Computed values

| Formula | Space group | Method | Refractive index n (λ → ∞) | Electronic dielectric constant | Optical constant n at 589 nm | Birefringence in the long-wavelength limit | Optical anisotropy Δn (589 nm) | Direct absorption edge (α = 1 μm⁻¹) [eV] |
|---|---|---|---|---|---|---|---|---|
| Ba3MnSb2O9 | #164 | r2SCAN+U shifted to the HSE06 gap | 2.10 | 4.42 | 2.17 | 0.042 | 0.159 | 1.59 |